DFT results

Ni3Se4O10Cl2 (C2/m) | HSE06 | calculated minimum direct band gap 4.75 eV